Simulation summary

Task: estimate the HISS result for an O vacancy with added H and F near the a-Al$_{2}$O$_{3}$/a-SiO$_{2}$ interface (in the amorphous Al$_{2}$O$_{3}$, 1.2 Å away from interface 1) (remark: one site in one model; shallow levels aren't counted; includes a wider rearrangement of the stack).
Answer: stable defect charge at E$_{F}$ − E$_{V}$ = 0, with E$_{V}$ that of a-Al$_{2}$O$_{3}$ 2 e and most stable charge state when E$_{F}$ lies at the CBM of a-Al$_{2}$O$_{3}$ 0.00 e